DFT results

| Formula | Functional | Remark | Reaction enthalpy at 298 K [kJ/mol] |
|---|---|---|---|
| gas-phase reaction SiH3(NiPr2) + H2O → SiH3(OH) + HNiPr2 | r2SCAN-D4//PBE0-D3(BJ) | not checked against measurements | -48.2 |